DFT results

Within HSE06, Ac2InSe4Br [Pbam, orthorhombic] is found to have a calculated least direct gap of 1.62 eV.